Simulation summary

## cubic O6Ra2SnZr (Fm-3m, no. 225), -1% equibiaxial strain in (001)
HSE06+BSE results
BSE refractive index at 589 nm: 2.186

## NaCaScF6 (P3)
hybrid DFT (HSE06) results
calculated band gap Eg: 8.82 eV